First-principles data

Crystal & Symmetry & Case & Functional & Result \\
\hline
HgTl & Pm-3m & (110) surface, 5.3 Å film & LDA (VWN) & D(E) averaged from about 0.2 eV below to about 0.2 eV above E$_{F}$ 0.589 states/eV per atom \\
BaC2 & C2/c & Y substituting for Ba, 1 in 8 & r2SCAN & substitutional energy -0.4 eV \\